Calculated properties

Calculations on cyclo[CCH2CH2CHCHCH2CH2CH] on N-precovered Ir(111) (3.9 N per nm²) (1.03 nm² cell) with r2SCAN+rVV10//rev-vdW-DF2 (remark: the same calculation in rev-vdW-DF2 missed its lab check on clean surfaces; the layer rearranges into a higher form than its reference, and a lower one may exist) yield a formation energy (against CH4(g) and H2(g)) of 7.44 eV and a change in adsorption energy from the clean surface (positive if weaker) of 0.62 eV.